At the HSE06 on r2SCAN geometries level, a Zn atom (neighbours O at 1.89, 1.92, 2.05 and 2.08 Å; nearest metal In at 2.92 Å; 2.36 Å from the defect) at interstitial H (charge +1; as a hydroxyl; nearest metals Zn at 2.4 Å, In at 2.5 Å, In at 2.7 Å, In at 2.7 Å and Zn at 3.6 Å) in a-InGaZnO<sub>4</sub> at a low density of 5.24 g/cm³ (remark: such values missed their lab check; a learned potential made the glass) shows a nuclear quadrupole coupling constant C_Q of ⁶⁷Zn of 21.7 MHz and an asymmetry parameter of the nuclear quadrupole interaction of 0.88.